4H-SiC, (Ga_Si–O_i) defect complex, 4H polytype, charge 0, spin 1/2, on the quasi-cubic site of Si, about Cs symmetry, nucleus: O with 1 C at 1.35 Å, 1 Si at 1.65 Å and 1 Ga at 2.01 Å, part of the defect, 1.35 Å from the atom with the most spin / hybrid DFT (HSE06) / isotropic ¹⁷O hyperfine coupling a -28.5 MHz / axial ¹⁷O hyperfine coupling b (A∥ = a + 2b) -17.6 MHz / quadrupole coupling eQVzz/h of ¹⁷O 8.16 MHz / field-gradient asymmetry η 0.76 / net spin on the atom (in its Voronoi cell) 0.096 electrons / net s spin on the atom (in its PAW sphere) 0.003 electrons
monoclinic HfO2, (S_O–F_i) defect complex, charge 0, spin 1/2, on the O site with 3 Hf at a mean 2.08 Å, about C1 symmetry, nucleus: O with 3 Hf at 2.11 to 2.14 Å and 1 S at 2.24 Å, 2.24 Å from the atom with the most spin / PBEsol on HSE06 geometries (remark: this charge is never the stable one) / isotropic ¹⁷O hyperfine coupling a -68.9 MHz / axial ¹⁷O hyperfine coupling b (A∥ = a + 2b) -37.9 MHz / quadrupole coupling eQVzz/h of ¹⁷O -2.63 MHz / net spin on the atom (in its Voronoi cell) 0.236 electrons
cubic In2O3, (Mg_In–Zr_In) defect complex, charge +1, spin 1/2, on the In site with 6 O at a mean 2.18 Å and the In site with 6 O at a mean 2.19 Å, about C1 symmetry, nucleus: O with 1 Mg at 2.19 Å and 2 In at 2.19 to 2.29 Å, with the most spin / DD-PBE0 on HSE06 geometries / isotropic ¹⁷O hyperfine coupling a -41.5 MHz / axial ¹⁷O hyperfine coupling b (A∥ = a + 2b) -116 MHz / quadrupole coupling eQVzz/h of ¹⁷O -13.6 MHz / net spin on the atom (in its Voronoi cell) 0.775 electrons
alpha-quartz SiO2 (P3221), Al on Si's site next to Ga on Si's site, charge -1, spin 1/2, about C1 symmetry, nucleus: O with 1 Si at 1.58 Å and 1 Al at 1.71 Å, 2.71 Å from the atom with the most spin / PBEsol on HSE06 geometries / isotropic ¹⁷O hyperfine coupling a -6.98 MHz / axial ¹⁷O hyperfine coupling b (A∥ = a + 2b) -14.7 MHz / quadrupole coupling eQVzz/h of ¹⁷O -2.79 MHz / net spin on the atom (in its Voronoi cell) 0.092 electrons